Formula, System, Theory, Electron work function at a surface coverage of 0.6 nm⁻² [eV], Mean atoms-in-molecules (Bader) net charge per adsorbate at 0.6 per square nanometre [e], Electron work function at a surface coverage of 1.9 nm⁻² [eV], Mean atoms-in-molecules (Bader) net charge per adsorbate at 1.9 per square nanometre [e], Electron work function at a surface coverage of 2.6 nm⁻² [eV], Mean atoms-in-molecules (Bader) net charge per adsorbate at 2.6 per square nanometre [e]
adlayer of acac on Mo(111), "1.55 nm² cell, acac: acetylacetonate", rev-vdW-DF2, 4.00, -1.65, 3.16, -1.65, 3.24, -1.47